crystal; system; method; remark; result
sandwich of non-crystalline HfO2 between TaN(001) slabs (oxygen content raised by 4.8 atoms per nm²); model's 18 O atoms bonded to two Hf and one Ta in the amorphous HfO2 in a stack; PBEsol on r2SCAN geometries; "atoms' shifts narrowly missed their lab check; one small model of the interface; the stack has a lower, rebuilt form; the shift's zero is unsure by a few tenths of an eV"; "average initial-state O 1s binding energy minus the mean value in the amorphous HfO2 layer 3–5.5 Å from the metal 0.05 eV; minimum initial-state O 1s core-level shift relative to the mean line in amorphous HfO2 3 to 5.5 Å from the metal -0.28 eV; maximum initial-state O 1s core-level shift relative to the mean line in amorphous HfO2 3 to 5.5 Å from the metal 0.48 eV"
ZrI4 adsorbed on hydroxylated α-Al2O3(0001), with 15.3 bridging OH per nm²; coverage 0.73 per nm², intact; HSE06-D3//r2SCAN+rVV10; not checked against measurements; energy of adsorption, negative when adsorption is favorable -3.44 eV